DFT (PBEsol) gives a platinum atom occupying an iridium lattice site (Pt_{Ir}) (next to 7 Ir and 5 Ti) in TiIr₂ (C2/m) (site fraction 1/24) a density of states within about 0.4 eV of the Fermi level of 0.606 states/eV per atom.